Simulation summary

## CaCu3Cr2Sb2O12 (space group Pn-3, no. 201)
r2SCAN+U results
site-resolved magnetic moment (Cu): -0.68 Bohr magnetons
site-resolved magnetic moment (Cr): 2.41 Bohr magnetons
site-resolved magnetic moment (O): -0.06 Bohr magnetons

## EuNpO4 (space group R-3m, no. 166)
r2SCAN meta-GGA results
V/N: 13.1 Å3/atom

## Yb2AlSi2 (space group P4/mbm)
r2SCAN meta-GGA results
elastic stiffness C11: 136 GPa
elastic stiffness C12: 46.3 GPa
elastic stiffness C13: 44.0 GPa
elastic stiffness C33: 144 GPa
elastic stiffness C44: 81.2 GPa
elastic stiffness C66: 73.1 GPa

## SrRuIrGa2 (space group I-4m2, no. 119)
r2SCAN meta-GGA results
closest Ir–Ga contact distance: 2.47 Å
closest Ru–Ga contact distance: 2.47 Å
closest Sr–Ga contact distance: 3.33 Å

## Tl2Sm2NpS6 (space group C2/m, no. 12)
r2SCAN+rVV10 results
formation energy: -1.72 eV/atom

## TiPd2Zn (space group Pmmn, no. 59)
r2SCAN meta-GGA results
spectral width of the hyperbolic regime: 0.00 eV
⟨ε_2^inter⟩ (800–2500 nm): 34

## CrMoSe4 (space group P-6m2, no. 187)
r2SCAN+rVV10 results
remark: metallic, and in good metals electrons carry most of the heat
Pugh's ductility index (B/G): 1.60
speed of sound (longitudinal): 3.59 km s⁻¹
transverse speed of sound: 2.10 km s⁻¹
mean sound velocity v_m: 2.33 km s⁻¹
Θ_D: 253 K
theoretical minimum κ_L: 0.58 W/(m·K)

## Eu2OCl3 (space group C2/m)
r2SCAN meta-GGA results
electron occupation of the 5d subshell per europium atom: 1.1
occupied Eu 5d band centre relative to E_F: -3.82 eV
electron occupation of the 4f subshell per europium atom: 6.4
occupied Eu 4f band centre relative to E_F: -0.68 eV
electron occupation of the 2p subshell per oxygen atom: 4.8
occupied O 2p band centre relative to E_F: -2.99 eV

## RbCrUO6 (space group P2_1/c, no. 14)
HSE06 hybrid DFT results
magnitude of the largest Cr magnetic moment within atomic spheres: 0.81 Bohr magnetons
magnitude of the largest O magnetic moment within atomic spheres: 0.12 Bohr magnetons

## FeV2(PO4)3 (space group P-1, no. 2)
r2SCAN+U results
distance to the convex hull: 21 meV atom⁻¹
D_calc: 3.39 g/cm^3

## Cs2CePu2Se6 (space group C2/m)
r2SCAN+rVV10 results
ΔE to next VB (same spin): 0.00 eV
E_VBM − E_VBM(opposite spin): 1.03 eV

## Ca2YbCu2O4Br2 (space group I4/mmm, no. 139)
HSE06 hybrid DFT results
magnitude of the largest Yb magnetic moment within atomic spheres: 0.89 Bohr magnetons
magnitude of the largest Cu magnetic moment within atomic spheres: 0.39 Bohr magnetons

## Li7SbO6 (space group P1, no. 1)
r2SCAN meta-GGA results
density of states effective mass for electrons: 0.68 m₀
300 K effective density of conduction-band states N_C: 1.4e+19 per cm³
splitting between the lowest and second-lowest conduction bands: 3.42 eV
hole mass: 8.2 m₀
valence band DOS mass: 17 m₀
effective valence band density of states (300 K): 1.7e+21 per cm³

## Ca2TaPt3Si4 (space group P-4m2)
r2SCAN meta-GGA results
Ca 3d projected DOS at the Fermi level (states/eV per Ca atom): 0.26
Ta 5d projected DOS at the Fermi level (states/eV per Ta atom): 0.89
Pt 5d projected DOS at the Fermi level (states/eV per Pt atom): 0.26
Si 3p projected DOS at the Fermi level (states/eV per Si atom): 0.31

## CaMg2Sn2 (space group I4/mmm, no. 139)
r2SCAN meta-GGA results
mean Bader effective charge Q_B of Ca: 1.43 e
mean Bader effective charge Q_B of Mg: 1.47 e
mean Bader effective charge Q_B of Sn: -2.19 e

## LaNi4Zn (space group F-43m, no. 216)
r2SCAN meta-GGA results
ε_1 at 633 nm: -7.6
dielectric loss factor ε″ at 633 nm wavelength: 23